Relaxed structures from a DFT study of P at the Σ9 (111)/(-1-15)[1-10] asymmetric tilt grain boundary in fcc Cu

They can include metastable forms and reference structures, such as a clean host or a free molecule. Learned potentials proposed many of the starting structures, and made any amorphous part.

A slab (215 Cu and 1 P atoms), relaxed in r2SCAN with the first 36 atoms held:
216
Lattice="7.5851 0 0 0 13.1378 0 0 0 36.36" pbc="T T F"
Cu 0.634 2.524 16.839
Cu 3.162 2.524 16.839
Cu 5.69 2.524 16.839
Cu 1.898 9.424 17.022
Cu 4.426 9.424 17.022
Cu 6.955 9.424 17.022
Cu 0.634 4.901 17.358
Cu 3.162 4.901 17.358
Cu 5.69 4.901 17.358
Cu 0.634 11.555 17.568
Cu 3.162 11.555 17.568
Cu 5.69 11.555 17.568
Cu 1.898 0.599 17.704
Cu 4.426 0.599 17.704
Cu 6.955 0.599 17.704
Cu 0.634 7.413 17.713
Cu 3.162 7.413 17.713
Cu 5.69 7.413 17.713
Cu 1.898 3.541 19.184
Cu 4.426 3.541 19.184
Cu 6.955 3.541 19.184
Cu 0.634 10.026 19.457
Cu 3.162 10.026 19.457
Cu 5.69 10.026 19.457
Cu 0.634 1.389 19.61
Cu 3.162 1.389 19.61
Cu 5.69 1.389 19.61
Cu 0.634 5.734 19.612
Cu 3.162 5.734 19.612
Cu 5.69 5.734 19.612
Cu 1.898 12.249 19.642
Cu 4.426 12.249 19.642
Cu 6.955 12.249 19.642
Cu 1.898 7.91 19.709
Cu 4.426 7.91 19.709
Cu 6.955 7.91 19.709
Cu 4.404 11.948 6.448
Cu 7.013 11.949 6.447
Cu 0.648 5.71 6.536
Cu 3.179 5.71 6.536
Cu 5.706 5.728 6.535
P 1.916 11.862 6.556
Cu 1.912 7.896 6.812
Cu 4.442 7.933 6.801
Cu 6.963 7.934 6.803
Cu 1.918 1.167 7.015
Cu 4.466 1.29 7.053
Cu 6.956 1.293 7.053
Cu 0.663 10.068 7.537
Cu 3.169 10.065 7.535
Cu 1.914 3.721 7.585
Cu 4.444 3.774 7.62
Cu 6.971 3.773 7.62
Cu 5.709 10.097 7.558
Cu 0.659 12.689 8.415
Cu 3.174 12.69 8.415
Cu 5.71 12.688 8.36
Cu 1.915 6.138 8.545
Cu 4.441 6.167 8.544
Cu 6.972 6.167 8.544
Cu 0.657 2.041 9.007
Cu 3.174 2.04 9.007
Cu 5.707 2.046 9.032
Cu 1.918 8.545 9.145
Cu 4.44 8.573 9.13
Cu 6.982 8.574 9.131
Cu 1.915 10.948 9.7
Cu 4.446 10.962 9.689
Cu 6.967 10.963 9.689
Cu 0.648 4.414 9.774
Cu 3.177 4.412 9.774
Cu 5.706 4.417 9.775
Cu 1.913 0.314 10.45
Cu 4.442 0.299 10.418
Cu 6.969 0.299 10.418
Cu 0.649 6.887 10.568
Cu 3.179 6.886 10.568
Cu 5.707 6.897 10.56
Cu 1.91 2.716 11.117
Cu 4.436 2.711 11.115
Cu 6.969 2.711 11.117
Cu 0.647 9.296 11.178
Cu 3.176 9.296 11.178
Cu 5.704 9.296 11.178
Cu 0.644 11.706 11.747
Cu 3.171 11.706 11.747
Cu 5.7 11.705 11.75
Cu 1.908 5.15 11.832
Cu 4.438 5.151 11.83
Cu 6.962 5.151 11.83
Cu 0.639 1.034 12.514
Cu 3.174 1.034 12.515
Cu 5.699 1.031 12.507
Cu 4.437 7.623 12.649
Cu 6.967 7.623 12.649
Cu 1.91 7.621 12.652
Cu 0.64 3.454 13.185
Cu 3.171 3.454 13.185
Cu 5.698 3.453 13.186
Cu 1.905 10.009 13.235
Cu 4.433 10.012 13.231
Cu 6.962 10.012 13.23
Cu 1.902 12.431 13.773
Cu 4.43 12.432 13.768
Cu 6.961 12.432 13.768
Cu 0.639 5.858 13.87
Cu 3.17 5.858 13.87
Cu 5.697 5.861 13.868
Cu 1.904 1.813 14.595
Cu 4.434 1.811 14.599
Cu 6.959 1.812 14.599
Cu 0.64 8.384 14.806
Cu 3.17 8.384 14.808
Cu 5.698 8.383 14.802
Cu 1.901 4.143 15.293
Cu 4.43 4.142 15.293
Cu 6.956 4.144 15.292
Cu 0.631 10.785 15.259
Cu 3.163 10.785 15.259
Cu 5.69 10.782 15.259
Cu 0.638 0.057 15.726
Cu 3.167 0.057 15.725
Cu 5.695 0.053 15.722
Cu 1.901 6.535 15.86
Cu 4.429 6.534 15.862
Cu 6.957 6.534 15.862
Cu 0.639 2.891 21.511
Cu 3.167 2.891 21.511
Cu 5.696 2.892 21.511
Cu 1.903 0.659 21.645
Cu 4.431 0.658 21.646
Cu 6.96 0.658 21.645
Cu 1.903 5.021 21.62
Cu 4.431 5.021 21.621
Cu 6.959 5.022 21.62
Cu 1.905 9.425 21.642
Cu 4.433 9.425 21.643
Cu 6.962 9.425 21.643
Cu 0.639 7.206 21.716
Cu 3.167 7.206 21.716
Cu 5.696 7.206 21.716
Cu 0.64 11.579 21.663
Cu 3.168 11.579 21.663
Cu 5.696 11.578 21.663
Cu 1.912 2.144 23.64
Cu 4.44 2.144 23.637
Cu 6.969 2.144 23.637
Cu 0.646 4.309 23.67
Cu 3.174 4.31 23.671
Cu 5.703 4.31 23.671
Cu 1.909 6.488 23.738
Cu 4.438 6.488 23.739
Cu 6.966 6.488 23.739
Cu 0.647 8.693 23.722
Cu 3.175 8.693 23.723
Cu 5.704 8.693 23.723
Cu 1.911 10.878 23.723
Cu 4.439 10.878 23.723
Cu 6.968 10.878 23.722
Cu 0.647 13.073 23.698
Cu 3.175 13.073 23.698
Cu 5.704 13.072 23.698
Cu 0.646 1.406 25.727
Cu 3.175 1.406 25.727
Cu 5.703 1.406 25.727
Cu 1.911 3.588 25.739
Cu 4.439 3.588 25.739
Cu 6.968 3.588 25.739
Cu 0.647 5.766 25.782
Cu 3.175 5.766 25.782
Cu 5.703 5.766 25.783
Cu 1.911 7.961 25.786
Cu 4.439 7.961 25.787
Cu 6.968 7.961 25.787
Cu 0.646 10.153 25.784
Cu 3.174 10.153 25.785
Cu 5.703 10.153 25.784
Cu 1.91 12.348 25.768
Cu 4.438 12.348 25.768
Cu 6.967 12.348 25.768
Cu 1.92 0.681 27.801
Cu 4.449 0.681 27.801
Cu 6.977 0.681 27.801
Cu 0.655 2.865 27.799
Cu 3.184 2.865 27.799
Cu 5.712 2.865 27.799
Cu 1.92 5.047 27.829
Cu 4.448 5.047 27.829
Cu 6.976 5.047 27.829
Cu 0.656 7.238 27.842
Cu 3.185 7.238 27.842
Cu 5.713 7.238 27.842
Cu 1.92 9.429 27.841
Cu 4.448 9.43 27.841
Cu 6.976 9.429 27.841
Cu 0.656 11.622 27.827
Cu 3.184 11.623 27.828
Cu 5.712 11.623 27.827
Cu 1.924 2.138 29.846
Cu 4.452 2.138 29.846
Cu 6.981 2.138 29.846
Cu 0.659 4.32 29.864
Cu 3.188 4.32 29.864
Cu 5.716 4.32 29.864
Cu 1.924 6.51 29.881
Cu 4.453 6.51 29.881
Cu 6.981 6.51 29.881
Cu 0.66 8.703 29.882
Cu 3.188 8.703 29.883
Cu 5.716 8.703 29.884
Cu 1.924 10.897 29.873
Cu 4.452 10.898 29.873
Cu 6.981 10.897 29.873
Cu 0.66 13.091 29.851
Cu 3.189 13.091 29.851
Cu 5.717 13.091 29.852

A slab (215 Cu and 1 P atoms), relaxed in r2SCAN with the first 36 atoms held:
216
Lattice="7.5851 0 0 0 13.1378 0 0 0 36.36" pbc="T T F"
Cu 0.634 2.524 16.839
Cu 3.162 2.524 16.839
Cu 5.69 2.524 16.839
Cu 1.898 9.424 17.022
Cu 4.426 9.424 17.022
Cu 6.955 9.424 17.022
Cu 0.634 4.901 17.358
Cu 3.162 4.901 17.358
Cu 5.69 4.901 17.358
Cu 0.634 11.555 17.568
Cu 3.162 11.555 17.568
Cu 5.69 11.555 17.568
Cu 1.898 0.599 17.704
Cu 4.426 0.599 17.704
Cu 6.955 0.599 17.704
Cu 0.634 7.413 17.713
Cu 3.162 7.413 17.713
Cu 5.69 7.413 17.713
Cu 1.898 3.541 19.184
Cu 4.426 3.541 19.184
Cu 6.955 3.541 19.184
Cu 0.634 10.026 19.457
Cu 3.162 10.026 19.457
Cu 5.69 10.026 19.457
Cu 0.634 1.389 19.61
Cu 3.162 1.389 19.61
Cu 5.69 1.389 19.61
Cu 0.634 5.734 19.612
Cu 3.162 5.734 19.612
Cu 5.69 5.734 19.612
Cu 1.898 12.249 19.642
Cu 4.426 12.249 19.642
Cu 6.955 12.249 19.642
Cu 1.898 7.91 19.709
Cu 4.426 7.91 19.709
Cu 6.955 7.91 19.709
Cu 3.161 5.721 6.502
Cu 5.726 5.719 6.501
Cu 1.92 11.898 6.501
Cu 4.446 11.886 6.51
Cu 6.972 11.897 6.502
P 0.651 5.748 6.567
Cu 1.898 7.92 6.807
Cu 4.44 7.917 6.789
Cu 6.982 7.921 6.804
Cu 1.917 1.255 7.047
Cu 4.447 1.254 7.045
Cu 6.978 1.254 7.046
Cu 1.901 3.776 7.587
Cu 4.446 3.777 7.601
Cu 6.991 3.778 7.589
Cu 3.175 10.025 7.553
Cu 5.717 10.024 7.551
Cu 0.652 10.051 7.567
Cu 0.653 12.707 8.396
Cu 3.18 12.71 8.396
Cu 5.709 12.708 8.396
Cu 4.443 6.154 8.509
Cu 1.896 6.158 8.561
Cu 6.99 6.159 8.56
Cu 0.652 2.052 9.016
Cu 3.175 2.067 9.001
Cu 5.716 2.066 9.002
Cu 4.446 8.544 9.137
Cu 1.918 8.56 9.155
Cu 6.975 8.56 9.154
Cu 1.915 10.968 9.683
Cu 4.442 10.959 9.672
Cu 6.971 10.969 9.683
Cu 0.65 4.408 9.796
Cu 3.179 4.418 9.771
Cu 5.704 4.418 9.77
Cu 1.914 0.308 10.428
Cu 4.444 0.318 10.418
Cu 6.971 0.309 10.428
Cu 0.649 6.899 10.603
Cu 3.18 6.879 10.56
Cu 5.704 6.879 10.56
Cu 1.915 2.714 11.119
Cu 4.44 2.715 11.118
Cu 6.964 2.714 11.117
Cu 0.647 9.305 11.182
Cu 3.18 9.296 11.175
Cu 5.701 9.295 11.176
Cu 3.175 11.707 11.745
Cu 5.698 11.706 11.743
Cu 4.436 5.148 11.829
Cu 1.91 5.151 11.83
Cu 6.963 5.151 11.83
Cu 0.644 11.709 11.751
Cu 0.645 1.034 12.508
Cu 3.173 1.032 12.508
Cu 5.701 1.031 12.507
Cu 1.915 7.629 12.663
Cu 4.436 7.622 12.653
Cu 6.958 7.628 12.663
Cu 0.643 3.455 13.187
Cu 3.171 3.454 13.186
Cu 5.699 3.454 13.185
Cu 1.907 10.015 13.229
Cu 4.432 10.011 13.232
Cu 6.958 10.014 13.229
Cu 1.904 12.435 13.772
Cu 4.432 12.433 13.769
Cu 6.96 12.434 13.772
Cu 0.639 5.86 13.869
Cu 3.168 5.857 13.867
Cu 5.696 5.858 13.867
Cu 1.905 1.812 14.596
Cu 4.434 1.812 14.592
Cu 6.962 1.812 14.595
Cu 0.64 8.387 14.808
Cu 3.17 8.386 14.815
Cu 5.694 8.387 14.814
Cu 1.901 4.143 15.294
Cu 4.43 4.141 15.295
Cu 6.957 4.142 15.295
Cu 0.632 10.786 15.257
Cu 3.161 10.786 15.256
Cu 5.689 10.787 15.256
Cu 0.639 0.059 15.726
Cu 3.168 0.058 15.725
Cu 5.695 0.058 15.726
Cu 1.901 6.535 15.86
Cu 4.428 6.532 15.857
Cu 6.957 6.534 15.861
Cu 0.64 2.893 21.51
Cu 3.169 2.893 21.511
Cu 5.697 2.893 21.511
Cu 1.904 0.659 21.646
Cu 4.432 0.659 21.646
Cu 6.96 0.659 21.645
Cu 1.903 5.023 21.621
Cu 4.432 5.023 21.621
Cu 6.961 5.023 21.621
Cu 1.904 9.427 21.643
Cu 4.432 9.427 21.643
Cu 6.961 9.427 21.642
Cu 0.639 7.208 21.716
Cu 3.167 7.208 21.716
Cu 5.696 7.208 21.716
Cu 0.639 11.58 21.663
Cu 3.168 11.58 21.663
Cu 5.696 11.58 21.663
Cu 1.912 2.146 23.637
Cu 4.44 2.146 23.637
Cu 6.969 2.146 23.637
Cu 0.647 4.312 23.672
Cu 3.175 4.312 23.671
Cu 5.704 4.312 23.671
Cu 1.91 6.491 23.739
Cu 4.439 6.49 23.738
Cu 6.967 6.491 23.739
Cu 0.647 8.696 23.724
Cu 3.176 8.696 23.723
Cu 5.705 8.696 23.723
Cu 1.91 10.88 23.722
Cu 4.439 10.881 23.723
Cu 6.967 10.88 23.722
Cu 0.647 13.075 23.698
Cu 3.175 13.075 23.699
Cu 5.703 13.075 23.699
Cu 0.647 1.409 25.727
Cu 3.176 1.409 25.727
Cu 5.704 1.409 25.727
Cu 1.911 3.59 25.739
Cu 4.439 3.59 25.738
Cu 6.968 3.59 25.739
Cu 0.647 5.769 25.782
Cu 3.175 5.769 25.782
Cu 5.703 5.769 25.782
Cu 1.911 7.964 25.787
Cu 4.439 7.964 25.786
Cu 6.968 7.964 25.787
Cu 0.646 10.156 25.785
Cu 3.175 10.156 25.784
Cu 5.703 10.156 25.784
Cu 1.91 12.351 25.768
Cu 4.439 12.351 25.769
Cu 6.968 12.351 25.768
Cu 1.921 0.684 27.801
Cu 4.45 0.684 27.801
Cu 6.978 0.684 27.801
Cu 0.656 2.868 27.799
Cu 3.185 2.868 27.799
Cu 5.712 2.868 27.799
Cu 1.92 5.05 27.828
Cu 4.449 5.05 27.828
Cu 6.977 5.05 27.828
Cu 0.657 7.241 27.841
Cu 3.185 7.241 27.841
Cu 5.713 7.241 27.841
Cu 1.92 9.433 27.841
Cu 4.448 9.433 27.84
Cu 6.977 9.432 27.841
Cu 0.656 11.626 27.828
Cu 3.185 11.626 27.827
Cu 5.713 11.626 27.827
Cu 1.925 2.141 29.846
Cu 4.453 2.141 29.847
Cu 6.981 2.141 29.846
Cu 0.66 4.323 29.864
Cu 3.188 4.323 29.864
Cu 5.717 4.323 29.863
Cu 1.925 6.513 29.88
Cu 4.453 6.513 29.88
Cu 6.982 6.513 29.88
Cu 0.66 8.706 29.883
Cu 3.188 8.706 29.883
Cu 5.717 8.706 29.882
Cu 1.925 10.901 29.873
Cu 4.453 10.901 29.873
Cu 6.981 10.901 29.873
Cu 0.661 13.094 29.852
Cu 3.19 13.094 29.852
Cu 5.718 13.094 29.852

A slab (216 Cu and 1 P atoms), relaxed in r2SCAN with the first 36 atoms held:
217
Lattice="7.5851 0 0 0 13.1378 0 0 0 36.36" pbc="T T F"
Cu 0.634 2.524 16.839
Cu 3.162 2.524 16.839
Cu 5.69 2.524 16.839
Cu 1.898 9.424 17.022
Cu 4.426 9.424 17.022
Cu 6.955 9.424 17.022
Cu 0.634 4.901 17.358
Cu 3.162 4.901 17.358
Cu 5.69 4.901 17.358
Cu 0.634 11.555 17.568
Cu 3.162 11.555 17.568
Cu 5.69 11.555 17.568
Cu 1.898 0.599 17.704
Cu 4.426 0.599 17.704
Cu 6.955 0.599 17.704
Cu 0.634 7.413 17.713
Cu 3.162 7.413 17.713
Cu 5.69 7.413 17.713
Cu 1.898 3.541 19.184
Cu 4.426 3.541 19.184
Cu 6.955 3.541 19.184
Cu 0.634 10.026 19.457
Cu 3.162 10.026 19.457
Cu 5.69 10.026 19.457
Cu 0.634 1.389 19.61
Cu 3.162 1.389 19.61
Cu 5.69 1.389 19.61
Cu 0.634 5.734 19.612
Cu 3.162 5.734 19.612
Cu 5.69 5.734 19.612
Cu 1.898 12.249 19.642
Cu 4.426 12.249 19.642
Cu 6.955 12.249 19.642
Cu 1.898 7.91 19.709
Cu 4.426 7.91 19.709
Cu 6.955 7.91 19.709
P 0.655 2.96 6.027
Cu 0.65 5.573 6.479
Cu 3.195 5.747 6.523
Cu 5.691 5.749 6.523
Cu 1.918 11.885 6.502
Cu 4.447 11.898 6.511
Cu 6.975 11.885 6.5
Cu 1.891 7.892 6.796
Cu 4.437 7.936 6.795
Cu 6.987 7.894 6.797
Cu 1.935 1.275 6.938
Cu 6.96 1.275 6.939
Cu 4.448 1.254 7.057
Cu 6.892 3.776 7.648
Cu 0.654 10.037 7.562
Cu 3.182 10.037 7.564
Cu 5.712 10.033 7.559
Cu 1.995 3.778 7.65
Cu 4.443 3.782 7.663
Cu 0.653 12.725 8.381
Cu 3.167 12.726 8.384
Cu 5.725 12.726 8.384
Cu 1.906 6.164 8.536
Cu 4.443 6.162 8.544
Cu 6.981 6.164 8.534
Cu 0.651 2.033 9.03
Cu 3.18 2.03 9.032
Cu 5.707 2.03 9.031
Cu 1.921 8.554 9.146
Cu 4.448 8.554 9.149
Cu 6.974 8.555 9.146
Cu 1.913 10.965 9.672
Cu 4.443 10.973 9.667
Cu 6.972 10.966 9.674
Cu 0.648 4.419 9.779
Cu 3.173 4.421 9.792
Cu 5.709 4.421 9.791
Cu 1.911 0.302 10.426
Cu 4.441 0.296 10.435
Cu 6.971 0.302 10.426
Cu 0.65 6.891 10.573
Cu 3.18 6.886 10.57
Cu 5.705 6.887 10.571
Cu 1.908 2.714 11.12
Cu 4.437 2.713 11.126
Cu 6.967 2.714 11.12
Cu 0.648 9.3 11.175
Cu 3.177 9.3 11.174
Cu 5.705 9.301 11.174
Cu 0.643 11.702 11.748
Cu 3.168 11.704 11.748
Cu 5.702 11.704 11.747
Cu 1.904 5.153 11.838
Cu 4.436 5.153 11.84
Cu 6.968 5.153 11.838
Cu 0.642 1.029 12.511
Cu 3.17 1.031 12.511
Cu 5.7 1.031 12.511
Cu 1.912 7.624 12.651
Cu 4.437 7.629 12.658
Cu 6.964 7.622 12.651
Cu 0.641 3.453 13.19
Cu 3.167 3.455 13.187
Cu 5.699 3.455 13.188
Cu 1.905 10.011 13.231
Cu 4.433 10.017 13.227
Cu 6.962 10.009 13.232
Cu 1.902 12.431 13.772
Cu 4.431 12.432 13.772
Cu 6.959 12.43 13.773
Cu 0.64 5.86 13.875
Cu 3.167 5.859 13.873
Cu 5.697 5.861 13.873
Cu 1.904 1.812 14.596
Cu 4.433 1.812 14.597
Cu 6.961 1.812 14.596
Cu 0.641 8.383 14.804
Cu 3.169 8.385 14.807
Cu 5.696 8.387 14.806
Cu 1.901 4.143 15.297
Cu 4.43 4.143 15.292
Cu 6.958 4.143 15.297
Cu 0.633 10.784 15.257
Cu 3.162 10.784 15.258
Cu 5.689 10.785 15.257
Cu 0.638 0.058 15.726
Cu 3.166 0.057 15.725
Cu 5.695 0.058 15.725
Cu 1.901 6.536 15.863
Cu 4.428 6.535 15.862
Cu 6.956 6.536 15.864
Cu 0.64 2.891 21.511
Cu 3.168 2.891 21.511
Cu 5.697 2.891 21.511
Cu 1.904 0.658 21.645
Cu 4.432 0.657 21.645
Cu 6.96 0.658 21.645
Cu 1.903 5.021 21.62
Cu 4.431 5.021 21.62
Cu 6.96 5.021 21.62
Cu 1.904 9.425 21.642
Cu 4.433 9.425 21.641
Cu 6.961 9.425 21.642
Cu 0.639 7.206 21.715
Cu 3.167 7.205 21.716
Cu 5.695 7.205 21.716
Cu 0.64 11.578 21.663
Cu 3.168 11.578 21.662
Cu 5.696 11.578 21.662
Cu 1.912 2.143 23.638
Cu 4.441 2.143 23.637
Cu 6.969 2.143 23.637
Cu 0.647 4.309 23.671
Cu 3.175 4.309 23.671
Cu 5.704 4.309 23.67
Cu 1.91 6.487 23.738
Cu 4.439 6.487 23.739
Cu 6.968 6.487 23.738
Cu 0.648 8.693 23.722
Cu 3.176 8.693 23.722
Cu 5.704 8.693 23.722
Cu 1.911 10.877 23.722
Cu 4.439 10.877 23.721
Cu 6.968 10.877 23.722
Cu 0.647 13.073 23.697
Cu 3.176 13.072 23.698
Cu 5.704 13.072 23.698
Cu 0.647 1.405 25.727
Cu 3.176 1.405 25.726
Cu 5.704 1.405 25.726
Cu 1.911 3.587 25.738
Cu 4.439 3.586 25.737
Cu 6.968 3.587 25.738
Cu 0.647 5.765 25.782
Cu 3.175 5.765 25.781
Cu 5.705 5.765 25.781
Cu 1.912 7.96 25.786
Cu 4.44 7.96 25.786
Cu 6.968 7.96 25.785
Cu 0.647 10.152 25.783
Cu 3.176 10.152 25.783
Cu 5.704 10.152 25.783
Cu 1.911 12.347 25.767
Cu 4.439 12.346 25.767
Cu 6.968 12.347 25.767
Cu 1.922 0.68 27.8
Cu 4.45 0.68 27.8
Cu 6.978 0.68 27.8
Cu 0.656 2.864 27.799
Cu 3.185 2.864 27.798
Cu 5.713 2.864 27.798
Cu 1.92 5.046 27.828
Cu 4.449 5.046 27.827
Cu 6.977 5.046 27.828
Cu 0.657 7.237 27.84
Cu 3.185 7.237 27.84
Cu 5.714 7.237 27.84
Cu 1.92 9.428 27.84
Cu 4.449 9.428 27.84
Cu 6.977 9.428 27.84
Cu 0.657 11.621 27.826
Cu 3.185 11.621 27.826
Cu 5.713 11.621 27.826
Cu 1.925 2.137 29.845
Cu 4.453 2.136 29.845
Cu 6.982 2.136 29.845
Cu 0.66 4.319 29.863
Cu 3.188 4.319 29.863
Cu 5.717 4.319 29.862
Cu 1.925 6.508 29.879
Cu 4.454 6.509 29.879
Cu 6.982 6.508 29.879
Cu 0.66 8.702 29.881
Cu 3.189 8.702 29.882
Cu 5.717 8.702 29.882
Cu 1.925 10.896 29.872
Cu 4.453 10.896 29.871
Cu 6.982 10.896 29.872
Cu 0.661 13.089 29.85
Cu 3.19 13.089 29.85
Cu 5.718 13.089 29.85
